Relaxed structures from a DFT study of Ni on In's site at the P core of the 90° Shockley partial in InP (F-43m)

They can include metastable forms and reference structures, such as a clean host or a free molecule. Learned potentials proposed many of the starting structures, and made any amorphous part.

The defect in the dipole's cell (In287NiP288, net moment 1 μB), relaxed in r2SCAN:
576
Lattice="20.4103 -20.5032 0.021 22.9027 20.5032 -0.0398 0 0 16.707" pbc="T T T"
P 11.418 -10.677 0.021
P 21.145 -7.26 0.001
P 28.306 -7.263 0.002
In 8.951 -6.379 0.015
In 23.558 -6.396 -0.003
In 30.709 -6.421 0.013
P 30.783 -3.863 0.017
P 8.853 -3.819 0.015
In 3.957 -2.985 0.003
In 18.936 -2.988 -0.001
P 19.356 -0.451 -0.006
In 8.181 0.42 0.04
P 36.876 2.937 -0.007
P 22.07 2.99 -0.01
In 17.375 3.909 -0.007
In 24.492 3.863 -0.013
P 31.884 6.345 0.036
P 24.598 6.419 -0.007
P 17.435 6.451 0.001
In 34.306 7.239 -0.009
In 19.83 7.287 -0.006
In 27.021 7.261 -0.001
P 12.643 9.805 -0.02
P 19.836 9.836 -0.001
P 27.052 9.824 -0.007
In 15.024 10.678 0.009
In 22.232 10.695 -0.012
In 29.473 10.675 0.006
P 14.969 13.229 0.039
P 29.44 13.241 -0.017
P 22.177 13.253 -0.02
In 17.366 14.041 -0.018
In 24.581 14.102 -0.025
P 3.546 -0.442 0.055
In 31.869 3.759 0.103
In 33.21 -3.104 0.182
In 14.553 0.603 0.188
P 33.934 -0.624 0.88
In 12.035 0.606 1.48
P 36.002 -0.629 1.737
P 12.752 -3.725 1.934
In 12.673 -6.309 2.032
P 30.048 -0.501 2.012
In 25.394 0.44 1.991
In 40.847 0.444 2.035
P 11.424 3.048 2.014
In 6.754 3.9 2.032
In 13.787 3.957 2.05
In 9.064 7.291 2.029
P 20.808 16.646 2.037
In 23.201 17.506 2.039
P 22.848 20.057 2.042
P 17.624 -17.509 2.086
In 20.033 -16.65 2.092
P 19.913 -14.095 2.091
P 27.084 -14.06 2.068
In 15.028 -13.272 2.097
In 22.318 -13.239 2.09
P 15.038 -10.69 2.093
P 22.287 -10.683 2.087
P 29.449 -10.676 2.077
In 31.858 -9.887 2.086
In 10.215 -9.776 2.115
In 17.466 -9.827 2.094
In 24.687 -9.819 2.088
P 31.843 -7.356 2.089
P 17.522 -7.258 2.099
P 24.724 -7.265 2.087
P 10.232 -7.186 2.101
In 19.951 -6.406 2.092
In 27.127 -6.419 2.084
P 27.233 -3.863 2.08
P 5.217 -3.822 2.104
P 20.11 -3.844 2.096
In 36.495 -3.146 2.091
In 22.541 -2.971 2.077
In 29.636 -3.045 2.098
In 7.64 -2.929 2.139
In 15.279 -2.94 2.062
P 15.883 -0.443 2.12
P 22.947 -0.428 2.059
In 4.779 0.432 2.127
In 18.267 0.438 2.103
P 4.394 2.977 2.07
P 18.501 2.991 2.082
P 25.709 2.99 2.064
In 35.54 3.712 2.079
In 28.168 3.815 2.071
In 20.901 3.858 2.082
P 35.508 6.313 2.069
P 21.002 6.414 2.084
P 28.243 6.386 2.081
P 13.838 6.486 2.079
In 30.679 7.226 2.129
In 16.24 7.29 2.084
In 23.405 7.28 2.083
P 16.229 9.835 2.094
P 23.433 9.84 2.08
P 30.706 9.811 2.094
In 18.625 10.674 2.085
In 25.844 10.694 2.08
P 18.57 13.225 2.079
P 25.807 13.257 2.069
In 20.957 14.091 2.067
In 28.224 14.118 2.074
In 34.222 -6.521 2.206
P 33.033 2.874 2.248
P 7.239 -0.386 2.251
P 34.141 -3.987 2.365
In 32.363 0.393 2.637
P 12.316 -0.427 3.874
In 28.836 0.422 4.044
In 37.074 0.42 3.983
In 11.633 -2.902 4.091
P 26.446 -0.439 4.135
P 39.563 -0.438 4.053
P 14.922 2.984 4.121
P 36.848 2.966 4.149
P 7.883 3.105 4.143
In 39.285 3.833 4.128
In 10.269 3.955 4.114
P 10.257 6.489 4.12
P 24.421 16.648 4.135
In 19.622 17.523 4.127
P 21.229 -17.521 4.179
In 23.625 -16.657 4.181
P 16.276 -14.108 4.179
P 23.507 -14.105 4.178
In 18.696 -13.249 4.178
In 25.9 -13.246 4.172
P 11.422 -10.686 4.195
P 18.679 -10.688 4.177
P 25.855 -10.697 4.175
In 28.252 -9.866 4.17
In 13.835 -9.775 4.173
In 21.093 -9.831 4.177
P 21.144 -7.272 4.176
P 28.25 -7.328 4.176
P 13.864 -7.187 4.153
In 30.665 -6.591 4.186
In 16.316 -6.37 4.183
In 23.551 -6.403 4.173
In 9.028 -6.255 4.192
P 30.64 -4.07 4.178
P 37.687 -3.902 4.198
P 16.439 -3.803 4.191
P 23.694 -3.847 4.171
P 9.061 -3.644 4.196
In 3.926 -2.999 4.18
In 18.912 -2.969 4.18
In 26.103 -2.987 4.167
P 3.546 -0.451 4.174
P 19.352 -0.433 4.228
In 1.136 0.432 4.15
In 14.716 0.418 4.201
In 21.792 0.436 4.175
P 29.358 2.944 4.187
P 22.084 2.988 4.165
In 17.312 3.851 4.161
In 24.507 3.853 4.156
P 31.881 6.342 4.243
P 17.4 6.408 4.173
P 24.614 6.417 4.164
In 34.31 7.227 4.164
In 12.654 7.302 4.168
In 19.8 7.259 4.169
In 27.036 7.274 4.166
P 12.639 9.835 4.173
P 19.819 9.814 4.17
P 27.078 9.845 4.163
In 15.047 10.629 4.204
In 22.216 10.681 4.166
In 29.502 10.719 4.174
P 22.164 13.239 4.156
P 29.506 13.305 4.157
In 17.386 14.048 4.181
In 24.567 14.092 4.153
In 31.855 3.758 4.334
P 15.017 13.164 4.251
In 8.349 0.593 4.37
In 32.931 -3.131 4.48
P 32.257 -0.639 5.125
In 10.869 0.601 5.678
P 30.181 -0.634 5.955
P 36.124 -0.508 6.133
In 40.815 0.429 6.143
P 11.431 3.05 6.18
In 20.89 3.845 6.249
In 13.822 3.876 6.221
P 13.833 6.426 6.24
In 9.066 7.287 6.223
In 23.402 7.268 6.25
In 25.841 10.68 6.25
P 25.798 13.242 6.239
In 20.963 14.097 6.244
In 28.213 14.097 6.238
P 20.814 16.655 6.227
In 23.205 17.518 6.226
P 22.851 20.071 6.191
P 17.6 -17.52 6.261
In 20.016 -16.663 6.266
P 19.903 -14.105 6.27
P 27.084 -14.063 6.273
In 15.07 -13.229 6.269
In 22.31 -13.249 6.268
P 15.055 -10.66 6.257
P 22.279 -10.691 6.268
P 29.451 -10.675 6.261
In 31.855 -9.868 6.289
In 10.217 -9.779 6.282
In 17.481 -9.817 6.265
In 24.679 -9.827 6.261
P 17.534 -7.255 6.258
P 24.712 -7.274 6.265
P 31.844 -7.334 6.3
P 10.232 -7.188 6.278
In 19.961 -6.404 6.264
In 27.117 -6.447 6.269
In 12.672 -6.311 6.264
P 27.201 -3.894 6.269
P 5.198 -3.849 6.258
P 20.117 -3.847 6.26
P 12.742 -3.722 6.269
In 29.6 -3.13 6.261
In 36.493 -3.06 6.281
In 22.548 -2.978 6.269
In 7.613 -2.943 6.261
In 15.251 -2.921 6.301
P 7.02 -0.443 6.315
P 22.95 -0.437 6.265
In 4.638 0.433 6.288
In 18.124 0.44 6.305
In 25.365 0.455 6.255
P 4.386 2.986 6.254
P 18.479 2.985 6.252
P 25.69 3.001 6.257
In 28.135 3.848 6.251
In 35.636 3.832 6.282
In 6.757 3.894 6.259
P 20.995 6.405 6.255
P 28.233 6.41 6.264
P 35.557 6.396 6.255
In 30.668 7.25 6.311
In 16.228 7.264 6.268
P 16.233 9.809 6.295
P 23.428 9.829 6.251
P 30.702 9.828 6.271
In 18.628 10.656 6.262
P 18.585 13.205 6.261
In 34.237 -6.521 6.363
P 15.656 -0.38 6.416
P 33.219 2.927 6.434
P 34.175 -3.983 6.502
In 33.842 0.445 6.833
P 10.571 -0.447 8.054
In 29.153 0.424 8.21
In 37.356 0.391 8.171
In 25.895 -13.198 8.348
In 28.28 -9.811 8.347
P 13.896 -7.234 8.329
P 16.486 -3.844 8.348
In 11.274 -2.925 8.263
P 39.748 -0.456 8.277
P 19.356 -0.45 8.347
P 26.654 -0.431 8.268
In 1.114 0.427 8.348
In 21.768 0.443 8.335
P 7.933 2.988 8.326
P 22.069 2.991 8.342
P 29.395 2.97 8.317
P 14.99 3.112 8.337
In 39.286 3.846 8.325
In 10.29 3.909 8.281
In 17.374 3.908 8.346
In 24.49 3.864 8.342
P 24.597 6.42 8.346
P 10.255 6.45 8.304
In 34.305 7.239 8.349
In 12.656 7.264 8.328
In 19.829 7.286 8.346
P 12.646 9.8 8.342
P 27.051 9.824 8.345
In 22.232 10.695 8.341
P 29.439 13.242 8.336
P 22.177 13.253 8.334
In 17.38 14.033 8.344
In 24.581 14.102 8.329
P 24.449 16.661 8.311
In 19.607 17.488 8.329
P 21.222 -17.522 8.355
In 23.616 -16.655 8.36
P 16.28 -14.095 8.361
P 23.513 -14.097 8.356
In 18.7 -13.24 8.361
P 11.417 -10.677 8.375
P 18.679 -10.677 8.358
P 25.876 -10.651 8.35
In 13.843 -9.808 8.353
In 21.095 -9.821 8.357
P 21.146 -7.26 8.358
P 28.308 -7.262 8.357
In 8.95 -6.379 8.368
In 16.337 -6.401 8.351
In 23.559 -6.395 8.358
In 30.711 -6.424 8.384
P 30.789 -3.865 8.384
P 37.657 -3.926 8.375
P 8.852 -3.819 8.367
P 23.724 -3.834 8.36
In 3.958 -2.985 8.356
In 18.936 -2.988 8.353
In 26.145 -2.963 8.369
P 3.549 -0.442 8.408
In 8.18 0.42 8.398
P 36.876 2.928 8.351
P 31.886 6.339 8.397
P 17.434 6.449 8.355
In 27.02 7.261 8.354
P 19.836 9.836 8.353
In 15.036 10.65 8.387
In 29.471 10.676 8.359
P 14.994 13.194 8.447
In 14.553 0.603 8.539
In 31.879 3.749 8.485
In 33.204 -3.129 8.717
P 33.938 -0.629 9.259
In 12.031 0.605 9.841
P 36.011 -0.653 10.091
P 12.75 -3.727 10.287
P 17.627 -17.509 10.441
In 20.035 -16.648 10.446
P 19.916 -14.094 10.446
P 27.085 -14.056 10.422
In 22.321 -13.237 10.444
P 15.038 -10.692 10.447
P 22.293 -10.68 10.442
P 29.453 -10.67 10.431
In 31.861 -9.875 10.444
In 17.465 -9.828 10.448
In 24.694 -9.815 10.444
P 24.734 -7.261 10.443
P 31.852 -7.348 10.45
In 19.95 -6.405 10.446
In 27.137 -6.414 10.447
In 12.672 -6.311 10.385
In 22.538 -2.969 10.437
In 15.277 -2.941 10.414
P 30.075 -0.513 10.369
P 22.951 -0.427 10.414
In 25.402 0.442 10.353
In 40.849 0.444 10.39
P 4.394 2.979 10.424
P 11.424 3.047 10.37
P 18.5 2.99 10.435
P 25.708 2.991 10.417
In 35.53 3.704 10.439
In 28.168 3.814 10.431
In 6.754 3.904 10.387
In 20.899 3.859 10.435
In 13.786 3.955 10.406
P 35.507 6.307 10.423
P 21.001 6.414 10.437
P 28.242 6.386 10.435
P 13.839 6.483 10.436
In 9.065 7.297 10.385
In 16.243 7.279 10.446
In 23.404 7.281 10.437
P 23.433 9.84 10.433
P 30.705 9.813 10.447
In 18.63 10.67 10.443
In 25.844 10.695 10.433
P 18.578 13.219 10.443
P 25.808 13.258 10.422
In 20.961 14.087 10.426
In 28.224 14.119 10.428
P 20.829 16.643 10.409
In 23.215 17.509 10.4
P 22.851 20.058 10.395
In 15.027 -13.275 10.451
In 10.214 -9.776 10.468
P 17.521 -7.259 10.453
P 10.231 -7.186 10.455
P 27.285 -3.861 10.454
P 5.218 -3.821 10.457
P 20.107 -3.843 10.451
In 36.417 -3.189 10.487
In 29.709 -3.066 10.531
In 7.641 -2.928 10.493
P 15.88 -0.444 10.472
In 4.779 0.434 10.482
In 18.265 0.438 10.455
In 30.678 7.228 10.484
P 16.239 9.82 10.468
In 34.217 -6.462 10.576
P 7.239 -0.385 10.607
P 33.04 2.826 10.617
P 34.049 -3.956 10.944
In 32.393 0.317 11.089
P 12.322 -0.43 12.23
In 37.07 0.415 12.33
In 11.634 -2.903 12.445
P 39.563 -0.436 12.405
In 28.864 0.405 12.405
P 21.233 -17.516 12.533
In 23.629 -16.65 12.535
P 16.277 -14.108 12.533
P 23.516 -14.096 12.532
In 18.696 -13.249 12.532
In 25.909 -13.23 12.526
P 11.421 -10.688 12.548
P 18.68 -10.687 12.531
P 25.877 -10.678 12.528
In 13.834 -9.777 12.526
In 21.094 -9.83 12.53
In 28.276 -9.828 12.523
P 21.146 -7.27 12.529
P 28.3 -7.285 12.528
P 13.863 -7.189 12.506
In 30.708 -6.469 12.532
In 16.314 -6.37 12.536
In 23.554 -6.401 12.527
In 9.028 -6.254 12.546
P 16.434 -3.803 12.544
P 23.701 -3.845 12.523
P 9.061 -3.643 12.55
In 3.932 -2.997 12.536
In 18.906 -2.968 12.532
In 26.115 -2.992 12.522
P 3.546 -0.45 12.528
P 26.462 -0.443 12.489
In 1.136 0.436 12.504
In 21.789 0.438 12.527
P 29.358 2.938 12.54
P 14.923 2.983 12.477
P 22.083 2.989 12.518
P 36.851 2.964 12.501
P 7.882 3.106 12.496
In 17.314 3.846 12.518
In 39.285 3.833 12.482
In 24.506 3.855 12.509
In 10.268 3.956 12.47
P 17.404 6.401 12.533
P 24.613 6.419 12.517
P 10.258 6.491 12.474
In 34.308 7.224 12.517
In 12.654 7.306 12.522
In 19.802 7.257 12.525
In 27.036 7.274 12.519
P 12.64 9.837 12.527
P 19.824 9.811 12.527
P 27.077 9.846 12.516
In 22.219 10.68 12.522
In 29.5 10.722 12.527
P 22.17 13.237 12.513
P 29.506 13.307 12.51
In 17.377 14.048 12.537
In 24.57 14.092 12.508
P 24.431 16.648 12.494
In 19.614 17.526 12.481
P 30.937 -3.959 12.555
P 37.686 -3.905 12.559
P 19.349 -0.432 12.58
In 14.72 0.417 12.557
P 31.88 6.339 12.592
In 15.042 10.644 12.561
P 15.009 13.175 12.61
In 8.351 0.594 12.726
In 31.854 3.753 12.676
Ni 32.964 -2.989 12.756
P 32.287 -0.87 13.506
In 10.866 0.6 14.025
P 30.202 -0.65 14.318
P 36.131 -0.493 14.489
In 40.812 0.43 14.496
P 11.432 3.048 14.533
P 22.85 20.073 14.544
P 17.602 -17.518 14.614
In 20.017 -16.661 14.619
P 19.905 -14.103 14.623
P 27.087 -14.059 14.627
In 15.066 -13.233 14.621
In 22.312 -13.248 14.621
P 15.053 -10.662 14.61
P 22.283 -10.69 14.62
P 29.455 -10.667 14.614
In 10.216 -9.779 14.634
In 17.479 -9.818 14.617
In 24.683 -9.826 14.612
In 31.856 -9.846 14.636
P 17.533 -7.256 14.61
P 24.718 -7.274 14.615
P 31.845 -7.317 14.64
P 10.231 -7.188 14.631
In 19.959 -6.404 14.615
In 27.123 -6.446 14.613
In 12.671 -6.312 14.618
P 27.237 -3.9 14.606
P 34.005 -3.858 14.588
P 5.2 -3.849 14.615
P 20.112 -3.847 14.61
P 12.742 -3.723 14.624
In 29.652 -3.153 14.553
In 36.388 -3.06 14.581
In 22.541 -2.978 14.612
In 7.614 -2.94 14.617
P 22.949 -0.436 14.614
In 4.636 0.434 14.642
In 25.366 0.454 14.6
P 4.387 2.987 14.608
P 18.481 2.982 14.609
P 25.689 3.001 14.608
In 20.891 3.845 14.603
In 28.135 3.845 14.6
In 35.623 3.819 14.629
In 6.757 3.898 14.612
In 13.822 3.876 14.576
P 13.834 6.426 14.593
P 20.997 6.404 14.611
P 28.232 6.408 14.616
P 35.553 6.388 14.606
In 9.068 7.295 14.574
In 16.227 7.266 14.622
In 23.403 7.268 14.605
P 16.234 9.811 14.645
P 23.431 9.828 14.607
P 30.701 9.83 14.622
In 18.629 10.657 14.616
In 25.843 10.679 14.604
P 18.584 13.204 14.615
P 25.8 13.241 14.594
In 20.96 14.096 14.597
In 28.215 14.097 14.592
P 20.819 16.655 14.573
In 23.207 17.521 14.578
In 34.203 -6.398 14.671
In 15.25 -2.921 14.655
P 7.015 -0.441 14.668
In 18.124 0.438 14.661
In 30.666 7.252 14.658
P 15.658 -0.381 14.772
P 33.207 2.907 14.771
In 33.812 0.41 15.121
P 10.571 -0.446 16.401
In 29.15 0.412 16.532
In 37.353 0.403 16.52
In 11.274 -2.922 16.617
P 39.743 -0.452 16.631
P 26.647 -0.433 16.616
In 10.291 3.91 16.632
P 21.221 -17.522 16.709
In 23.615 -16.655 16.714
P 16.281 -14.092 16.714
P 23.513 -14.098 16.71
In 18.7 -13.238 16.713
In 25.895 -13.199 16.701
P 18.678 -10.676 16.71
P 25.876 -10.652 16.704
In 13.843 -9.808 16.705
In 21.094 -9.821 16.708
In 28.28 -9.811 16.699
P 13.896 -7.234 16.683
In 16.337 -6.401 16.704
P 37.629 -3.919 16.663
P 16.486 -3.844 16.701
P 23.717 -3.836 16.699
In 26.136 -2.965 16.684
In 1.111 0.427 16.702
In 21.768 0.442 16.685
P 7.934 2.988 16.677
P 29.391 2.963 16.667
P 14.993 3.112 16.69
In 39.287 3.85 16.676
P 10.255 6.452 16.654
In 12.656 7.269 16.678
P 24.447 16.66 16.664
In 19.586 17.491 16.652
